Task: estimate the EV93 result for the (10-10) surface plane of Cd5ZnSe6 (P31m) (film thickness 19.1 Å).
Answer: electron affinity χ 3.74 eV

Task: estimate the PBEsol+D3 result for the (100) surface plane of Al2BP2As (I-4m2) (film thickness 7.3 Å).
Answer: electron affinity χ 4.79 eV

Q: What does mBEEF give for the (11-20) surface plane of FrLuSe2 (R-3m) (film thickness 4.1 Å)?
A: The electron affinity χ is 2.14 eV.

Q: What does TASK give for the (100) surface plane of lanthanum diselenide (Immm) (film thickness 8.6 Å)?
A: The electron affinity χ is 3.39 eV.

Q: What does optPBE-vdW give for a neutral Cr vacancy in a sheet of LiCrBr4 (36-atom cell)?
A: The electron affinity χ is 6.67 eV.

Task: estimate the TASK result for the (010) surface plane of ordered Mg0.5Cd0.5S0.25Te0.75 (Cm) (film thickness 4.4 Å).
Answer: electron affinity χ 2.19 eV

Task: estimate the N12-SX result for a slab cut parallel to the (110) plane of K2NiO2 (approximately 11 Å thick, with Co on the outermost Ni sites).
Answer: electron affinity χ 1.51 eV

Q: What does BEEF-vdW give for the (010) surface plane of Cs5H4Br (C2/m) (film thickness 9.1 Å)?
A: The electron affinity χ is 1.61 eV.

Q: What does TASK give for a sheet of AcSbOSe2 (P4/nmm) (1 layer)?
A: The electron affinity χ is 4.44 eV.

Task: estimate the HISS result for the (001) surface plane of beta-osmium tetraphosphide (film thickness 18.7 Å).
Answer: electron affinity χ 4.28 eV

Task: estimate the r2SCAN result for the (11-20) surface plane of CoOsF6 (R-3) (film thickness 7.8 Å).
Answer: electron affinity χ 6.32 eV

Task: estimate the r²SCAN+rVV10 result for the (100) surface plane of Sr2In2O5 (C2/m) (film thickness 19.2 Å).
Answer: electron affinity χ 2.27 eV